First-principles data

formula & system & method & remark & result \\
\hline
amorphous In-Ga-Zn-O (In:Ga:Zn = 1:3:6) & In atom (with a share of the trapped electrons; neighbours O at 2.18, 2.25, 2.32 and 2.45 Å; nearest metal Zn at 2.91 Å; 2.85 Å from the defect) at an O vacancy holding one H (charge -1; as H on metal; the missing O was bonded to 1 In, 1 Ga and 2 Zn; nearest metals Ga at 1.9 Å, Zn at 2.0 Å, Zn at 2.3 Å, In at 2.9 Å and Zn at 3.5 Å) & DFT (r2SCAN) & such values missed their lab check, which had only other elements; a learned potential made the glass; it may ionize in a larger cell; metals trap two of the electrons, and in HSE06 such forms are almost never as stable as charge +1 & C_Q(¹¹⁵In) -268 MHz; quadrupolar asymmetry parameter η$_Q$ 0.85 \\
amorphous In-Ga-Zn-O (In:Ga:Zn = 2:1:1) & In atom (bonded to 4 O and 1 H; to 5 O without the defect; 2.07 Å from the defect) at an O vacancy holding one H (charge -1; as H on metal; the missing O was bonded to 3 In and 1 Ga; nearest metals In at 1.8 Å, In at 2.4 Å, Ga at 2.6 Å, In at 3.5 Å and In at 3.6 Å) & HSE06 on r²SCAN geometries & such values missed their lab check, which had only other elements; a learned potential made the glass; it may ionize in a larger cell; metals trap two of the electrons, and in HSE06 such forms are almost never as stable as charge +1; includes a lasting rearrangement of the glass; the sign means little, as η is near 1 & C_Q(¹¹⁵In) -328 MHz \\
InGaZnO$_4$ (amorphous, low density, 5.53 g/cm³) & In atom (neighbours O at 2.11, 2.12, 2.17, 2.21 and 2.31 Å; H at 1.91 Å; nearest metal Ga at 3.27 Å; 1.92 Å from the defect) at interstitial H (charge -1; as H on metal; nearest metals In at 1.9 Å, In at 2.0 Å, Zn at 2.2 Å, Ga at 3.2 Å and Zn at 3.3 Å) & DFT (r2SCAN) & such values missed their lab check, which had only other elements; a learned potential made the glass; usually not the lowest form at this charge & C_Q(¹¹⁵In) 185 MHz; quadrupolar asymmetry parameter η$_Q$ 0.63 \\
amorphous In$_2$O$_3$ & In atom (bonded to 4 O; 2.75 Å from the defect) at an O vacancy holding two H (charge +2; as one H on metal and a hydroxyl; the missing O was bonded to 4 In; nearest metals In at 1.9 Å, In at 2.2 Å, In at 2.3 Å, In at 2.5 Å and In at 3.7 Å) & LAK on r²SCAN geometries & such values missed their lab check, which had only other elements; a learned potential made the glass; the sign means little, as η is near 1 & C_Q(¹¹⁵In) 185 MHz \\
amorphous indium zinc oxide with an atomic In:Zn ratio of 1:1 & In atom (bonded to 6 O; 3.89 Å from the defect) at an O vacancy (charge 0; the missing O was bonded to 1 In and 3 Zn; nearest metals In at 1.7 Å, Zn at 1.7 Å, Zn at 1.7 Å, Zn at 2.6 Å and Zn at 3.3 Å) & HSE06 on r²SCAN geometries & such values missed their lab check, which had only other elements; a learned potential made the glass & C_Q(¹¹⁵In) -172 MHz \\
amorphous indium gallium oxide with an atomic In:Ga ratio of 2:1 & In atom (bonded to 5 O at 2.09 to 2.27 Å), defect-free, quenched sample 1 & HSE06 on r²SCAN geometries & such values missed their lab check, which had only other elements; a learned potential made the glass & C_Q(¹¹⁵In) 256 MHz \\
amorphous In-Ga-Zn-O (In:Ga:Zn = 10:1:1) & In atom (bonded to 6 O; 3.15 Å from the defect) at interstitial H (charge +1; as a hydroxyl; nearest metals In at 2.5 Å, In at 2.7 Å, Zn at 2.7 Å, In at 2.9 Å and In at 3.1 Å) & LAK on r²SCAN geometries & such values missed their lab check, which had only other elements; a learned potential made the glass; the sign means little, as η is near 1 & C_Q(¹¹⁵In) -186 MHz \\
amorphous indium gallium oxide with an atomic In:Ga ratio of 1:1 & In atom (bonded to 6 O; 3.89 Å from the defect) at an O vacancy (charge 0; the missing O was bonded to 1 In and 3 Ga; nearest metals In at 1.5 Å, Ga at 1.6 Å, Ga at 2.7 Å, Ga at 2.7 Å and Ga at 3.1 Å) & DFT (r2SCAN) & such values missed their lab check, which had only other elements; a learned potential made the glass; includes a lasting rearrangement of the glass & C_Q(¹¹⁵In) -184 MHz; quadrupolar asymmetry parameter η$_Q$ 0.70 \\
amorphous In-Ga-Zn-O (In:Ga:Zn = 5:1:6) & In atom (bonded to 6 O; 3.80 Å from the defect) at an O vacancy holding one H (charge -1; as H on metal; the missing O was bonded to 1 In, 1 Ga and 1 Zn; nearest metals Ga at 1.8 Å, Zn at 2.1 Å, In at 2.7 Å, In at 3.0 Å and Zn at 3.0 Å) & LAK on r²SCAN geometries & such values missed their lab check, which had only other elements; a learned potential made the glass; it may ionize in a larger cell; metals trap two of the electrons, and in HSE06 such forms are almost never as stable as charge +1; includes a lasting rearrangement of the glass & C_Q(¹¹⁵In) -123 MHz \\
amorphous In-Ga-Zn-O (In:Ga:Zn = 5:1:3) & In atom (bonded to 6 O at 2.13 to 2.27 Å) (the higher in coupling of 2 such), defect-free, quenched sample 2 & DFT (r2SCAN) & such values missed their lab check, which had only other elements; a learned potential made the glass & C_Q(¹¹⁵In) 124 MHz; quadrupolar asymmetry parameter η$_Q$ 0.82 \\
amorphous In-Ga-Zn-O (In:Ga:Zn = 2:1:3) & In atom (bonded to 5 O; 3.58 Å from the defect) at an O vacancy holding one H (charge +1; as H on metal; the missing O was bonded to 1 In, 2 Ga and 1 Zn; nearest metals Ga at 1.8 Å, Zn at 2.0 Å, Ga at 2.3 Å, In at 2.6 Å and In at 3.3 Å) & DFT (r2SCAN) & such values missed their lab check, which had only other elements; a learned potential made the glass & C_Q(¹¹⁵In) 176 MHz; quadrupolar asymmetry parameter η$_Q$ 0.47 \\
amorphous indium gallium oxide with an atomic In:Ga ratio of 3:1 & In atom (bonded to 6 O; 2.45 Å from the defect) at interstitial H (charge -1; as H on metal; nearest metals Ga at 1.5 Å, In at 2.3 Å, In at 2.5 Å, In at 3.3 Å and Ga at 3.4 Å) & LAK on r²SCAN geometries & such values missed their lab check, which had only other elements; a learned potential made the glass; usually not the lowest form at this charge; includes a lasting rearrangement of the glass & C_Q(¹¹⁵In) -261 MHz \\
amorphous In-Ga-Zn-O (In:Ga:Zn = 4:1:1) & In atom (bonded to 5 O at 2.08 to 2.19 Å), defect-free, quenched sample 4 & LAK on r²SCAN geometries & such values missed their lab check, which had only other elements; a learned potential made the glass & C_Q(¹¹⁵In) 115 MHz \\